Calculated properties

[binary-encounter-Bethe (BEB) theory on G0W0 levels//ωB97X-D3(BJ)] gaseous CH2SH, name: sulfanylmethyl radical (remark: not checked against measurements): electron energy at the peak of the ionization cross section = 65 eV
[binary-encounter-Bethe (BEB) theory on G0W0 levels//ωB97X-D3(BJ)] gaseous SeMe(NCO), name: (isocyanato)(methyl)selenium (remark: not checked against measurements): electron energy at the peak of the ionization cross section = 76 eV